formula & case & method & remark & result \\
\hline
Si (Fd-3m) doped with 1.56 at.% substitutional Zn (7.7×10²⁰ cm⁻³) & periodic array of neutral dopants, at the undoped r2SCAN lattice, no spin-orbit coupling & HSE06 on r2SCAN geometries & not checked against measurements; unreliable, as the coarse k-mesh may polarize the carriers falsely; its carriers are neither clearly free nor bound & total magnetization per dopant atom 2 μB; magnetisation projected onto the Zn atom 0.15 μB; spin magnetic moment on the atoms coordinating Zn 0.34 μB \\
γ-InSe (R3m) doped with Zn on 6.25% of the In sites (1.1×10²¹ cm⁻³) & bulk layered crystal, periodic array of neutral dopants, site beside 3 Se and 1 In (in its layer's lower half, along z), at the undoped r2SCAN+rVV10 lattice, site symmetry 3m, no spin-orbit coupling & r2SCAN on r2SCAN+rVV10 geometries & not checked against measurements; another form is close in energy, and other methods may prefer it & total magnetization per dopant atom 0.31 μB; magnetisation projected onto the Zn atom 0.01 μB; spin magnetic moment on the atoms coordinating Zn 0.09 μB \\
bromine-doped 2H-MoS2 (P63/mmc) at a doping level of 3.7×10²⁰ atoms/cm³ (1% S-site substitution) & bulk layered crystal, periodic array of neutral dopants, at the undoped r2SCAN+rVV10 lattice, site symmetry m, no spin-orbit coupling & r2SCAN on r2SCAN+rVV10 geometries & not checked against measurements; another form is close in energy, and other methods may prefer it & total magnetization per dopant atom 1 μB; magnetisation projected onto the Br atom 0.06 μB; spin magnetic moment on the atoms coordinating Br 0.81 μB \\
Zn2SnO4 (P4122) with W on 12.5% of the Sn sites (1.5×10²¹ cm⁻³) & periodic array of neutral dopants, at the undoped r2SCAN lattice, no spin-orbit coupling & HSE06 on r2SCAN geometries & not checked against measurements & total magnetization per dopant atom 2 μB; magnetisation projected onto the W atom 1.56 μB; spin magnetic moment on the atoms coordinating W 0.06 μB \\
In2O3 (cubic, Ia-3) with a substitutional Mo content of 9.5×10²⁰/cm³ (3.12% of In lattice sites) & periodic array of neutral dopants, site beside 6 O, at the undoped r2SCAN lattice, site symmetry -3, no spin-orbit coupling & TASK on r2SCAN geometries & not checked against measurements; another form is close in energy, and other methods may prefer it & total magnetization per dopant atom 2.97 μB; magnetisation projected onto the Mo atom 2.60 μB; spin magnetic moment on the atoms coordinating Mo -0.11 μB \\
diamond (Fd-3m) with N_C defects at a concentration of 5.5×10²¹ cm⁻³ (site fraction 3.12%) & periodic array of neutral dopants, at the undoped r2SCAN lattice, site symmetry 3m, no spin-orbit coupling & r2SCAN meta-GGA & not checked against measurements & total magnetization per dopant atom 1 μB; magnetisation projected onto the N atom 0.18 μB; spin magnetic moment on the atoms coordinating N 0.41 μB \\
MgZnO2 (Pmc21) with Mo on 6.25% of the Zn sites (1.3×10²¹ cm⁻³) & ordered alloy, periodic array of neutral dopants, at the undoped r2SCAN lattice, site symmetry 1, no spin-orbit coupling & HSE06 on r2SCAN geometries & not checked against measurements; another form is close in energy, and other methods may prefer it & total magnetization per dopant atom 4 μB; magnetisation projected onto the Mo atom 2.84 μB; spin magnetic moment on the atoms coordinating Mo 0.26 μB \\
Be-doped 3C-SiC (F-43m) with 6.25% of the Si sites substituted (3.0×10²¹ cm⁻³) & periodic array of neutral dopants, at the undoped r2SCAN lattice, site symmetry -43m, no spin-orbit coupling & LAK on r2SCAN geometries & not checked against measurements; another form is close in energy, and other methods may prefer it & total magnetization per dopant atom 0.35 μB; magnetisation projected onto the Be atom 0.02 μB; spin magnetic moment on the atoms coordinating Be 0.13 μB \\
SiC (polytype 4H, P63mc) with 3.8×10²⁰ cm⁻³ of Bi impurities at 0.781% occupancy of the C sublattice & periodic array of neutral dopants, site beside 4 Si (hexagonal), at the undoped r2SCAN lattice, site symmetry 3m, no spin-orbit coupling & LAK on r2SCAN geometries & not checked against measurements; another form is close in energy, and other methods may prefer it; its carriers are neither clearly free nor bound & total magnetization per dopant atom 0.67 μB; magnetisation projected onto the Bi atom 0.00 μB; spin magnetic moment on the atoms coordinating Bi 0.07 μB \\
P-3m1 HfS2 doped with 3.1×10^20 cm^-3 As on S sites (1.04% substitution) & bulk layered crystal, periodic array of neutral dopants, at the undoped r2SCAN+rVV10 lattice, no spin-orbit coupling & r2SCAN on r2SCAN+rVV10 geometries & not checked against measurements & total magnetization per dopant atom 1 μB; magnetisation projected onto the As atom 0.28 μB; spin magnetic moment on the atoms coordinating As 0.05 μB \\
InAlP2 (P-4m2) with C on 12.5% of the In sites (1.4×10²¹ cm⁻³) & ordered alloy, periodic array of neutral dopants, at the undoped r2SCAN lattice, site symmetry m, no spin-orbit coupling & r2SCAN meta-GGA & not checked against measurements; another form is close in energy, and other methods may prefer it & total magnetization per dopant atom 1 μB; magnetisation projected onto the C atom 0.35 μB; spin magnetic moment on the atoms coordinating C 0.04 μB \\
InAs (F-43m) at a substitutional Pb doping level of 5.6×10²⁰ cm⁻³ (In-site dopant fraction x = 3.12%) & periodic array of neutral dopants, at the undoped r2SCAN+rVV10 lattice, no spin-orbit coupling & LAK on r2SCAN geometries & not checked against measurements; its carriers are neither clearly free nor bound & total magnetization per dopant atom 0.92 μB; magnetisation projected onto the Pb atom 0.11 μB; spin magnetic moment on the atoms coordinating Pb 0.36 μB \\
2H-MoSe2 (P63/mmc) with P on 1.56% of the Se sites (5.0×10²⁰ cm⁻³) & bulk layered crystal, periodic array of neutral dopants, at the undoped r2SCAN+rVV10 lattice, no spin-orbit coupling & r2SCAN on r2SCAN+rVV10 geometries & not checked against measurements & total magnetization per dopant atom 0.15 μB; magnetisation projected onto the P atom 0.02 μB; spin magnetic moment on the atoms coordinating P 0.04 μB \\
In2O3 (cubic, Ia-3) with a substitutional Re content of 9.5×10²⁰/cm³ (3.12% of In lattice sites) & periodic array of neutral dopants, site beside 6 O, at the undoped r2SCAN lattice, site symmetry -3, no spin-orbit coupling & TASK on r2SCAN geometries & not checked against measurements & total magnetization per dopant atom 3.07 μB; magnetisation projected onto the Re atom 2.61 μB; spin magnetic moment on the atoms coordinating Re -0.01 μB \\
P-3m1 HfS2 doped with 6.2×10^20 cm^-3 Re on Hf sites (4.17% substitution) & bulk layered crystal, periodic array of neutral dopants, at the undoped r2SCAN+rVV10 lattice, no spin-orbit coupling & TASK on r2SCAN+rVV10 geometries & not checked against measurements & total magnetization per dopant atom 3 μB; magnetisation projected onto the Re atom 2.41 μB; spin magnetic moment on the atoms coordinating Re 0.10 μB \\
GaN (P63mc) with Hg on 6.25% of the Ga sites (2.7×10²¹ cm⁻³) & periodic array of neutral dopants, at the undoped r2SCAN lattice, no spin-orbit coupling & r2SCAN meta-GGA & not checked against measurements & total magnetization per dopant atom 1 μB; magnetisation projected onto the Hg atom 0.10 μB; spin magnetic moment on the atoms coordinating Hg 0.66 μB \\
Zn2SnO4 (P4122) with W on 12.5% of the Zn sites (3.1×10²¹ cm⁻³) & periodic array of neutral dopants, site beside 6 O, at the undoped r2SCAN lattice, site symmetry 2, no spin-orbit coupling & LAK on r2SCAN geometries & not checked against measurements & total magnetization per dopant atom 3.02 μB; magnetisation projected onto the W atom 2.32 μB; spin magnetic moment on the atoms coordinating W 0.17 μB \\
Pb-doped InAs (F-43m, 6.25% of In sites substituted, 1.1×10²¹ cm⁻³) & periodic array of neutral dopants, at the undoped r2SCAN+rVV10 lattice, no spin-orbit coupling & LAK on r2SCAN geometries & not checked against measurements; its carriers are neither clearly free nor bound & total magnetization per dopant atom 0.88 μB; magnetisation projected onto the Pb atom 0.11 μB; spin magnetic moment on the atoms coordinating Pb 0.35 μB \\